{"formula": "Th2SbN2", "sg": "I4/mmm", "case": "at 2 GPa", "xc": "DFT-r2SCAN", "density of states N(E) averaged over approximately EF ± 0.2 eV [states/eV per atom]": 0.201}
{"formula": "iridium molybdenum oxide IrMoO5", "sg": "Amm2", "case": "+2.4% biaxial strain in the (001) plane", "xc": "DFT-r2SCAN", "density of states N(E) averaged over approximately EF ± 0.2 eV [states/eV per atom]": 0.278, "half-trace of the in-plane stress tensor (compression negative) [GPa]": 12.24}